CaPtRhO6 [P-31c] by r²SCAN → ratio of bulk modulus to shear modulus 2.33, speed of longitudinal sound waves 5.24 km/s, transverse sound velocity 2.74 km/s, v$_{m}$ 3.06 km/s, Debye temperature T$_{D}$ 390 K, minimum lattice thermal conductivity 1.1 W/(m K)
Sr4Rh2TiO9 [P321] by r2SCAN shifted to the HSE06 gap → n$_{o}$(589 nm) 2.10, c-axis refractive index at 589 nm 2.43
Sc$_{2}$WRu$_{3}$ [P$\bar{3}$m1, no. 164] by r²SCAN → elastic constant C$_{11}$ 344 GPa, elastic constant C$_{12}$ 141 GPa, elastic constant C$_{13}$ 149 GPa, elastic constant C$_{33}$ 317 GPa, elastic constant C$_{44}$ 119 GPa, elastic constant C$_{14}$ -23.2 GPa
Na2CeUCl8 [P2/m] by r2SCAN+U → V/N 29.8 Å3/atom
TiV$_{2}$Pd [Ama2, no. 40] by r²SCAN → ΔE$_{f}$ -0.23 eV atom⁻¹
SrIn$_{2}$CrF$_{8}$ [P$\bar{1}$, no. 2] by r2SCAN+U → ratio of bulk modulus to shear modulus 1.74, speed of longitudinal sound waves 3.87 km/s, transverse sound velocity 2.21 km/s, v$_{m}$ 2.45 km/s, Debye temperature T$_{D}$ 296 K, minimum lattice thermal conductivity 0.76 W/(m K)
La$_{2}$CuInS$_{5}$ [Cmc2$_{1}$, no. 36] by r²SCAN → B$_{0}$ 84 GPa
Ba$_{7}$HfN$_{6}$ [Pbcn, no. 60] by r²SCAN → V$_{zz}$(Hf) -10.4 ×10²¹ V/m², electric field gradient asymmetry η at the hafnium nucleus 0.57, modulus of the hafnium nuclear quadrupole coupling e²Qq/h 846 MHz, frequency of the uppermost Hf NQR line 175 MHz
TaNb$_{14}$Sn [P4/mmm, no. 123] by r²SCAN → V/N 18.3 Å3/atom
Ca$_{2}$Ni$_{6}$P$_{3}$ [P$\bar{6}$2m, no. 189] by r²SCAN → V$_{zz}$(Ca) 0.77 ×10²¹ V/m², electric field gradient asymmetry η at the calcium nucleus 0.00, modulus of the calcium nuclear quadrupole coupling e²Qq/h 0.762 MHz, frequency of the uppermost Ca NQR line 0.163 MHz, V$_{zz}$(P) -0.59 ×10²¹ V/m², electric field gradient asymmetry η at the phosphorus nucleus 0.30
Mg$_{3}$CuGa$_{3}$Ge$_{2}$ [P$\bar{6}$2m, no. 189] by r²SCAN → closest Cu–Ga contact distance 2.57 angstrom, closest Ga–Ge contact distance 2.61 angstrom, closest Mg–Cu contact distance 2.69 angstrom
LiCrV(P$_{2}$O$_{7}$)$_{2}$ [P1, no. 1] by r2SCAN+U → electron effective mass m$_{e}$* along the a direction 1.8 mₑ
Tl$_{2}$PtBr$_{2}$Cl$_{2}$ [Pmm2, no. 25] by r2SCAN+rVV10 → elastic constant C$_{44}$ 7.6 GPa, elastic constant C$_{55}$ 9.9 GPa, elastic constant C$_{66}$ 10.0 GPa
LiAcRuH6 [P-6m2] by r2SCAN + SOC → energy separation of the spin-split valence bands 300 meV, linear spin-splitting coefficient for holes 0.96 eV Å, energy separation of the spin-split conduction bands 110 meV
Ti4InAlC2 [P-6m2] by r²SCAN → reflectance at 450 nm 47 %, reflectance at 550 nm 49 %, reflectance at 633 nm 49 %, reflectance at 650 nm 48 %
TaRhIrAl [I$\bar{4}$m2, no. 119] by r²SCAN → interband imaginary permittivity ε″ at 0.5 eV 34, interband imaginary permittivity ε″ at 0.75 eV 24, interband imaginary permittivity ε″ at 1 eV 24, interband imaginary permittivity ε″ at 1.25 eV 25, interband imaginary permittivity ε″ at 1.5 eV 22, interband imaginary permittivity ε″ at 2 eV 19